First-principles data

When La3Y3Al2C2 (Fmmm) is calculated with PBEsol (remark: doubtful: the cell and its end members may not have kept one structure), the E<sub>mix</sub> (ref. Y<sub>3</sub>AlC and La<sub>3</sub>AlC, both Pm-3m) is 36.53 meV atom⁻¹.